DD-PBE0 on HSE06 geometries run on monoclinic HfO2 [P21/c], C–Ti defect pair (C_{O}–Ti_{Hf}), charge -1, spin 1/2, on the O site with 4 Hf at a mean 2.20 Å, about C1 symmetry, nucleus: Ti with 6 O at 1.93 to 2.36 Å and 1 C at 1.98 Å, part of the defect, 1.98 Å from the atom with the most spin (remark: transition-metal guests' couplings missed their lab check; this charge is never the stable one; the orbital term is left out, and may be large) finished: dipolar hyperfine constant T for ⁴⁷Ti (A∥ = a_iso + 2T) = -0.65 MHz